Calculated properties

Within transition-state theory with Eckart tunneling on PBE0-D3(BJ)//ωB97X-D3(BJ), the gas-phase ligand exchange IrCl(CO)3 + SiH(CH3)3 → IrH(CO)3 + SiCl(CH3)3 (remark: not checked against measurements) is found to have a base-10 logarithm of the limiting high-pressure rate constant k$_∞$ in cm³ molecule⁻¹ s⁻¹ at 100 °C of -19.6, a base-10 logarithm of the limiting high-pressure rate constant k$_∞$ in cm³ molecule⁻¹ s⁻¹ at 200 °C of -18.8, a base-10 logarithm of the limiting high-pressure rate constant k$_∞$ in cm³ molecule⁻¹ s⁻¹ at 300 °C of -18.2 and a base-10 logarithm of the limiting high-pressure rate constant k$_∞$ in cm³ molecule⁻¹ s⁻¹ at 400 °C of -17.8.
Within PBE0-D3(BJ)/SMD//B3LYP-D4, the aqueous cleavage of the Si-Si bond of SiF3-SiH3 (a cluster model of silicon) by OH⁻ with N(CH3)4⁺ (3 further explicit waters, etchant at 1 mol/L, its parts already together, associative path) (remark: this method missed its lab check) is found to have a Gibbs free energy barrier at 25 °C (largest rise from the reactants or any preceding minimum) of 75.5 kJ/mol and a log10 of the Eyring rate constant per bond (s⁻¹) at 25 °C and 1 M preassociated etchant of -0.4.
Within r2SCAN on HSE06 geometries, interstitial Au in 4H-SiC [P63mc] (4H polytype, charge 0, spin 1/2, about C1 symmetry, nucleus: C with 4 Si at 1.88 to 1.91 Å, 2.78 Å from the atom with the most spin) (remark: this charge is never the stable one) is found to have a ∫(ρ↑ − ρ↓) dV over the atom's Voronoi cell of 0.036 electrons.
Within r²SCAN, diffusion of the interstitial H along the coincidence interface of Si-terminated CoSi2(111) with bcc Ta(110) (5:8 coincidence cell, rotation angle 24.7°, Ta strained by 0.5% and -1.5%) (remark: this method missed its lab check; an idealized interface; the defect probably lies lower away from the interface) is found to have a migration barrier along [-101] of 0.29 eV, a migration barrier along [1-21] of 0.29 eV, an excess migration barrier over bulk for the easiest direction of 0.08 eV and a migration barrier in the easiest direction minus the bulk's, plus the segregation energy of -0.97 eV.
Within r²SCAN, a Zn atom (with a share of the trapped electrons; neighbours O at 1.94 and 1.98 Å; nearest metal Zn at 2.58 Å; 2.56 Å from the defect) at an O vacancy holding one H (charge -1; as H on metal; the missing O was bonded to 1 Ga and 3 Zn; nearest metals Ga at 1.8 Å, Zn at 2.6 Å, Zn at 2.6 Å, Zn at 2.7 Å and Ga at 2.8 Å) in a-GaZnO (Ga:Zn = 1:1) (remark: such values missed their lab check; a learned potential made the glass; metals trap two of the electrons; includes a lasting rearrangement of the glass) is found to have a ⁶⁷Zn quadrupolar coupling constant C_Q of 41.1 MHz and a quadrupolar asymmetry of 0.52.
Within transition-state theory on PBEsol, Bi/Rh(111) (single adatom, B step, triangular microfacet) (remark: the same calculation in r2SCAN+rVV10 missed its lab check on barriers; the prefactor is assumed, and may be tenfold off) is found to have a single-path rate of adatom descent at the step via atomic exchange at 25 °C of 7.8 s⁻¹, a single-path rate of adatom descent at the step via atomic exchange at 100 °C of 1400 s⁻¹, a single-path rate of adatom descent at the step via atomic exchange at 250 °C of 540000 s⁻¹ and a single-path rate of adatom descent at the step via atomic exchange at 400 °C of 1.4e+07 s⁻¹.
gaseous Cr(CO)4(CNMe) (name: tetracarbonyl(methyl isocyanide)chromium) was studied in PBE0-D3(BJ)//ωB97X-D3(BJ) (remark: not checked against measurements; the double hybrid and the other functionals disagree; a ground state's spin is unsure), where its adiabatic ionization energy equals 7.03 eV.
interstitial O near the interface of SiO2 on 4H-SiC(11-20) (1.1 Å into the 4H-SiC from interface 2, bonded to 2 Si at charge 0, bonded to 2 Si at charge -2) was studied in HSE (remark: one site in one model; its rebonding leaves an atom further out short of a bond; the defect moves or rebonds away from this site; not converged with the cell's size; its depth differs with its charge; this method missed its lab check), where its defect effective U parameter centered on charge state -1 equals 0.52 eV.
Within r2SCAN ΔSCF on r2SCAN+rVV10 geometries, a Cl atom (in Cl3HMoO2; bonded to Mo; accepting 2 H bonds from O; one of 2 alike) of the adsorbed product of the step O-MoCl4* + H2O2 → O-MoCl3(OOH)* + HCl (earlier: MoCl5 binds at O-H and loses Cl as HCl) on α-cristobalite SiO$_2$(101) surface with 4.9 single silanol groups per nm² (surface coverage 0.61 nm⁻²) (remark: not checked against measurements; the product may have lower forms) is found to have a Cl 2p3/2 binding energy shift relative to Cl bonded to H in gas-phase HCl of -2.79 eV, an initial-state contribution to the Cl 2p3/2 core-level shift relative to Cl bonded to H in gas-phase HCl of -0.39 eV and a final-state component ΔE$_{final}$ of the Cl 2p3/2 shift from Cl bonded to H in HCl gas of -2.40 eV.
An O atom (bonded to 1 In and 2 Ga; 3.04 Å from the defect) at interstitial H (charge -1; as a hydroxyl; nearest metals Ga at 2.5 Å, In at 2.7 Å, In at 2.8 Å, In at 3.2 Å and Ga at 3.2 Å) in amorphous In-Ga-Zn-O (In:Ga:Zn = 1:4:1) was studied in HSE06 on r2SCAN geometries (remark: such values missed their lab check; a learned potential made the glass; metals trap two of the electrons, and in HSE06 such forms are almost never as stable as charge +1), where its ¹⁷O quadrupolar coupling constant C_Q equals 6.03 MHz.
gaseous CF4 (name: carbon tetrafluoride) was studied in binary-encounter-Bethe (BEB) theory on G0W0 levels//ωB97X-D3(BJ) (remark: not checked against measurements), where its incident electron energy at maximum ionization cross section equals 124 eV.
Within harmonic transition-state theory on r2SCAN+rVV10//rev-vdW-DF2, the reaction Ti(C6H6)2* → Ti(C6H6)* + C6H6* on Si-terminated C54-TiSi2(111) precovered with 13.2 H per nm² (1.82 nm² cell) (remark: the same calculation in rev-vdW-DF2 missed its lab check on clean surfaces' barriers; the surface itself rearranges; the layer rearranges into a lower form than its reference; the layer has a lower arrangement that the search missed; counts from the reactant's rearranged layer; the search may have missed a lower arrangement of the layer; may include a further rebuilding of the surface; DFT didn't follow the whole path; the saddle is mainly another motion than the bond's breaking; may be too fast, as any rise to the separated fragments isn't counted) is found to have a log10 of the forward rate constant in s⁻¹ at 200 °C of 3.8, a log10 of the forward rate constant in s⁻¹ at 300 °C of 5.2 and a log10 of the forward rate constant in s⁻¹ at 400 °C of 6.1.
the gas-phase ligand exchange Ga(C2H5)2F + Zn(C2H5)2 → Ga(C2H5)3 + Zn(C2H5)F was studied in collision-limit rate theory on PBE0-D3(BJ)//ωB97X-D3(BJ) (remark: not checked against measurements; no saddle was found, and the real rate may be far lower), where its decadic logarithm of an upper limit on the reaction rate constant in cm³ per molecule per second at 100 °C in the high-pressure limit equals -11.9, its decadic logarithm of an upper limit on the reaction rate constant in cm³ per molecule per second at 200 °C in the high-pressure limit equals -11.5, its decadic logarithm of an upper limit on the reaction rate constant in cm³ per molecule per second at 300 °C in the high-pressure limit equals -11.2 and its decadic logarithm of an upper limit on the reaction rate constant in cm³ per molecule per second at 400 °C in the high-pressure limit equals -11.0.
SiMe2(NMe2)2 adsorbed on hydroxylated monoclinic HfO2(001), with 7.6 bridging OH per nm² (coverage 0.95 per nm², intact) was studied in rev-vdW-DF2//r2SCAN+rVV10 (remark: not checked against measurements), where its adsorption energy, defined as E(adsorbate/surface) − E(surface) − E(free adsorbate) equals -0.91 eV.
Within HSE06 ΔSCF on r2SCAN+rVV10 geometries, an O atom (bonded to C, and to Si of the surface) of intact adsorbed HCOOH on bare (0001) β-Si$_3$N$_4$ (surface coverage 0.67 nm⁻²) (remark: not checked against measurements; the surface is metastable, as it has a lower form; at best metastable, as a reacted form is lower) is found to have an O 1s binding energy shift relative to O bonded to C in gas-phase HCOOH of -1.45 eV.
Within r2SCAN+rVV10 + harmonic transition-state theory on rescaled rev-vdW-DF2 geometries and vibrations, H outdiffusion at Ru(10-15) (stepped surface) (H overlayer of 9.9 nm⁻² (10/cell), least-bound adatom moving from its lowest-energy site at 2.15–4.3 Å depth to its lowest-energy site at ≤ 2.15 Å, the rest remaining on the surface, no tunnelling correction) (remark: not checked against measurements) is found to have a log₁₀ rate constant (s⁻¹) at 200 °C of 4.5, a log₁₀ rate constant (s⁻¹) at 300 °C of 6.0 and a log₁₀ rate constant (s⁻¹) at 400 °C of 7.1.
Within rev-vdW-DF2, CHCF$_2$ on the (100) surface of iridium is found to have a nearest-neighbour C_ads–Ir_surf distance of 2.07 angstrom, a C-H bond length of the adsorbed species of 1.10 angstrom, an adsorbate C–C bond length of 1.50 angstrom and a length of the longest C-F bond within the adsorbed species of 1.43 angstrom.
Within PW6B95-D3(BJ)//ωB97X-D3(BJ), the product-complex minimum on the gas-phase potential energy surface for the protolysis Pt(CH$_3$O)$_2$F$_4$ + CH$_3$OH → Pt(CH$_3$O)$_3$F$_3$ + HF (spin multiplicity 3) (remark: not checked against measurements; strong spin-orbit coupling is left out) is found to have a H − H(separated reactants) at 298 K of -66.3 kJ/mol.
a shorted thin-film capacitor of wurtzite-structured Ga$_{0.67}$Sc$_{0.33}$N(0001) with Ti-terminated TiC(111) as top and bottom electrodes (8 cation layers thick, ordered alloy with zigzag minority-cation chains, rock-salt TiC strained to match the film, single domain) was studied in r2SCAN+rVV10 (remark: not checked against measurements; the electrode is strained by up to 6.3%; an interface reacted; rough, as the potential in the film isn't linear), where its through-thickness electric field in the film (positive along P, negative against it) equals -3.0 MV/cm.
Within harmonic transition-state theory on rev-vdW-DF2, the reaction ZrBr2* + H* → ZrBr* + HBr* on Al-terminated D023-ZrAl3(110) (remark: this method missed its lab check on barriers) is found to have a log10 of the forward rate coefficient in s⁻¹ per surface site at 200 °C, for unit coverages of the reactants of -8.3, a log10 of the forward rate coefficient in s⁻¹ per surface site at 300 °C, for unit coverages of the reactants of -4.5, a log10 of the forward rate coefficient in s⁻¹ per surface site at 400 °C, for unit coverages of the reactants of -1.9 and a log10(k$_{rev}$/s⁻¹) at 300 °C, per site at unit coverages of 12.3.
Within ωB97M-V//ωB97X-D3(BJ), the gas-phase dissociation LaH(tBu)2⁺ → LaH(tBu)⁺ (rearranged) + tBu (remark: not checked against measurements) is found to have a dissociation energy at 0 K of 1.11 eV.
Within optB86b-vdW on r2SCAN geometries, La on Rh's site in RhAl [Pm-3m] (rich limits set by the pure elements or spontaneous vacancies, ignoring other compounds) (remark: not checked against measurements; may not be converged with the cell's size) is found to have a heat of solution of bulk lanthanum at the Rh-rich limit of 5.73 eV and a heat of solution of bulk lanthanum at the Al-rich limit of 4.00 eV.
Within PBEsol ΔSCF on r2SCAN+rVV10 geometries, a C atom (bonded to H, O and 2 C) of intact adsorbed iPrOH on clean Pt(111) (surface coverage 0.94 nm⁻²) (remark: not checked against measurements) is found to have a core-level C 1s binding-energy shift (relative to C bonded to H, O and 2 C in gaseous iPrOH, after adding the adsorbate-free surface's work function) of -0.80 eV.
A Ga atom (bonded to 5 O; 3.03 Å from the defect) at interstitial H (charge -1; as H on metal; nearest metals Ga at 1.5 Å, Zn at 2.0 Å, Ga at 3.0 Å, Ga at 3.3 Å and Ga at 3.3 Å) in a-GaZnO (Ga:Zn = 5:1) was studied in r²SCAN (remark: such values missed their lab check; a learned potential made the glass; usually not the lowest form at this charge; includes a lasting rearrangement of the glass), where its nuclear quadrupole coupling constant C_Q of ⁷¹Ga equals 7.3 MHz and its quadrupolar asymmetry equals 0.28.